Simulation summary

compound	space group	method	energy of the lowest non-ferromagnetic order relative to the ferromagnetic state [meV per magnetic atom]
BiRuO3(OH)2	Cc	DFT (r2SCAN)	-145
MnFe4N5	Imm2	DFT (r2SCAN)	-228
BaCa2LaMnFeNb2O12	Cc	DFT (r2SCAN)	-159
Mg2CoSe3	Cm	r2SCAN+rVV10	-165